Simulation summary

We ran r2SCAN on an H atom (of a hydroxyl; nearest O at 0.978 and 2.13 Å; its O has In at 2.05 Å (which has 4 O), In at 2.18 Å (6 O)) at interstitial H (charge -1; as a hydroxyl; nearest metals In at 2.7 Å, In at 2.7 Å, In at 2.9 Å, In at 3.3 Å and In at 3.3 Å) in indium zinc oxide (amorphous, 5 In per 1 Zn) (remark: such values missed their lab check, which had only other elements; a learned potential made the glass; metals trap two of the electrons, and in HSE06 such forms are almost never as stable as charge +1; includes a lasting rearrangement of the glass) and found that its nuclear quadrupole coupling constant C_Q of ²H is 0.260 MHz and its asymmetry parameter of the nuclear quadrupole interaction is 0.07.